{"formula": "GaN (gallium(III) nitride)", "case": "gallium–nitrogen divacancy (VGa–VN), charge -1, spin 1/2, about C1 symmetry, nucleus: Ga with 4 N at 1.92 to 1.96 Å, 1.92 Å from the atom with the most spin, the lower in isotropic coupling's size of 2 such", "xc": "DFT-HSE06", "remark": "the isotropic part lacks core polarization", "smallest-magnitude principal value of the ⁶⁹Ga hyperfine tensor [MHz]": -99.3, "⁶⁹Ga principal hyperfine coupling constant (second largest in magnitude) [MHz]": -102, "⁶⁹Ga principal hyperfine coupling constant (largest in magnitude) [MHz]": -102}
{"formula": "monoclinic InGaZnO₄ (indium gallium zinc oxide)", "sg": "P2/m, #10", "case": "interstitial O (Oᵢ), Ga and Zn ordered in rows, charge -1, spin 1/2, about Cs symmetry, nucleus: Ga with 5 O at 1.90 to 1.94 Å, 1.92 Å from the atom with the most spin", "xc": "DFT-HSE06", "remark": "this charge is never the stable one; the state is in doubt; the isotropic part lacks core polarization", "smallest-magnitude principal value of the ⁶⁹Ga hyperfine tensor [MHz]": -46.6, "⁶⁹Ga principal hyperfine coupling constant (second largest in magnitude) [MHz]": -49.9, "⁶⁹Ga principal hyperfine coupling constant (largest in magnitude) [MHz]": -51.1}
{"formula": "beta-gallia", "sg": "C2/m, #12", "case": "N substitutional on O paired with a Ga vacancy (NO–VGa), charge +3, spin 1/2, on the Ga site with 4 O at a mean 1.84 Å and the O site with 3 Ga at a mean 1.91 Å, about Cs symmetry, nucleus: Ga with 4 O at 1.83 to 1.86 Å, 5.49 Å from the atom with the most spin", "xc": "DFT-HSE06", "remark": "the isotropic part lacks core polarization", "smallest-magnitude principal value of the ⁶⁹Ga hyperfine tensor [MHz]": 7.67, "⁶⁹Ga principal hyperfine coupling constant (second largest in magnitude) [MHz]": 7.83, "⁶⁹Ga principal hyperfine coupling constant (largest in magnitude) [MHz]": 9.16}